Measurements on MgSiO3 (phase not stated) find a static permittivity of 6 (ceramic, at 1 MHz). At the DFT (r2SCAN) level, bridgmanite (MgSiO$_3$) shows a low-frequency dielectric constant of 16.
At the r²SCAN+U and HSE06 level, KCrF3 [C2/m] shows a low-frequency dielectric constant of 7.
According to DFT (r2SCAN), BaCa2(PO4)2 [R-3] has a low-frequency dielectric constant of 13.
At the r²SCAN and r²SCAN+rVV10 level, SnIn$_2$MgAs$_4$ [I$\bar{4}$2m, no. 121] shows a low-frequency dielectric constant of 14.
According to DFT (r2SCAN), La2Ag2O2SeS [P4mm] has a low-frequency dielectric constant of 24.
At the DFT (r2SCAN) level, AgPdBF$_6$ [P1, no. 1] shows a low-frequency dielectric constant of 5.
At the r²SCAN+U+rVV10 and PBEsol+U level, VS$_2$ [Fmm2, no. 42] shows a low-frequency dielectric constant of 17.
At the r²SCAN and r²SCAN+rVV10 level, Bi$_2$Sr$_3$Ba$_3$N$_2$ [P6$_3$/mmc, no. 194] shows a low-frequency dielectric constant of 29.
At the DFT (r2SCAN) level, Mg$_2$Si$_2$As$_3$P [C2, no. 5] shows a low-frequency dielectric constant of 11.
At the r²SCAN and r²SCAN+rVV10 level, Ag2SnSe2S [Cmc21] shows a low-frequency dielectric constant of 12.
According to r²SCAN and r²SCAN+rVV10, KGaI4 [P21/c] has a low-frequency dielectric constant of 6.
According to DFT (r2SCAN), Na2PdSe2 [Cmc21] has a low-frequency dielectric constant of 12.
As measured, Ni0.5Zn0.5Fe2O4 (alloy, Fd-3m) has a static permittivity of 10.6 (ceramic, microwave frequency). According to r²SCAN+U and HSE06, ZnNiFe4O8 [R3m] has a low-frequency dielectric constant of 14.
At the r²SCAN and r²SCAN+rVV10 level, PtGeS4 [C2/m] shows a low-frequency dielectric constant of 14.
At the r²SCAN and r²SCAN+rVV10 level, InSb$_3$Se$_6$ [P2$_1$/m, no. 11] shows a low-frequency dielectric constant of 35.
According to r²SCAN and r²SCAN+rVV10, AlGa$_2$Sb$_3$ [I$\bar{4}$m2, no. 119] has a low-frequency dielectric constant of 14.
At the DFT (r2SCAN) level, Ti$_3$ZrCa$_4$Si$_4$O$_{20}$ [P$\bar{1}$, no. 2] shows a low-frequency dielectric constant of 27.
At the r²SCAN and r²SCAN+rVV10 level, Au$_2$Tl$_2$P$_2$Se$_6$ [C2/m, no. 12] shows a low-frequency dielectric constant of 17.
At the DFT (r2SCAN) level, BaGeSi3O9 [P-6c2] shows a low-frequency dielectric constant of 8.
According to r²SCAN and r²SCAN+rVV10, BeCu$_2$GeTe$_4$ [I$\bar{4}$, no. 82] has a low-frequency dielectric constant of 15.
According to DFT (r2SCAN), LaP$_3$O$_9$·3H$_2$O [P$\bar{6}$, no. 174] has a low-frequency dielectric constant of 6.
According to DFT (r2SCAN), Y$_4$N$_2$Te$_2$Se [C2/m, no. 12] has a low-frequency dielectric constant of 26.
According to r²SCAN+U and HSE06, TiMn$_2$O$_6$ [P$\bar{3}$1m, no. 162] has a low-frequency dielectric constant of 44.
At the r²SCAN+U and HSE06 level, MgCr2Ge4O12 [C2] shows a low-frequency dielectric constant of 9.
According to r²SCAN+U and HSE06, CaNi$_3$P$_4$O$_{14}$ [P2$_1$/c, no. 14] has a low-frequency dielectric constant of 8.
According to r²SCAN+U and HSE06, Mn2Al4Si5O18 [Cccm] has a low-frequency dielectric constant of 5.
At the DFT (r2SCAN) level, CaMg2WN4 [Pmn21] shows a low-frequency dielectric constant of 9.
At the r²SCAN and r²SCAN+rVV10 level, AlBiSr$_2$Te$_5$ [Cmc2$_1$, no. 36] shows a low-frequency dielectric constant of 24.
According to r²SCAN and HSE06, inverse spinel Ga$_2$CuO$_4$ [Imma, no. 74] has a low-frequency dielectric constant of 10.
At the DFT (r2SCAN) level, ZrSr$_4$N$_4$ [P$\bar{1}$, no. 2] shows a low-frequency dielectric constant of 16.
At the DFT (r2SCAN) level, ZnCd$_4$S$_5$ [R3m, no. 160] shows a low-frequency dielectric constant of 9.
According to r²SCAN+U and HSE06, CrLaTeO$_6$ [P$\bar{3}$1c, no. 163] has a low-frequency dielectric constant of 14.